compound & symmetry & functional & first-step O₂ uptake by mass [%] \\
\hline
Li₃VS₄ (lithium vanadium sulfide) & I4̄2m & r2SCAN & 32.0 \\
K₂SbAs₃Te₂ & P1̄ & r²SCAN+rVV10 & 4.7 \\
NaLaTe₄ (sodium lanthanum telluride) & P4/nbm & r²SCAN+rVV10 & 1.9 \\
NaTe₃ (sodium telluride) & P3̄c1 & r²SCAN+rVV10 & 5.9 \\
NaTe₄ (sodium telluride) & P1̄ & r²SCAN+rVV10 & 4.5 \\
HgZnS₂ (mercury zinc sulfide) & I4̄2d & r²SCAN+rVV10 & 19.4 \\
Cs₃Sb₂Te₃ & R3 & r²SCAN+rVV10 & 2.3 \\
Se₂S & C2 & r²SCAN+rVV10 & 16.8 \\